Simulation summary

crystal & case & method & remark & E(products) − E(reactants) for passivation by atom exchange with molecular Cl2, with εF at germanium midgap [eV] & ΔE_rxn for passivation (HCl in, 1/2 H2 out, EF at Ge midgap, neg. = exothermic) [eV] \\
\hline
Ge dangling bond (Ge_3≡Ge•) with added Cl near the GeO2/Ge(001) interface & 0.8 Å into the Ge from interface 1 & r²SCAN & one site in one model; the site was built around H, so may be tight; a lower structure may be missing; not checked against measurements & -1.33 & -0.36 \\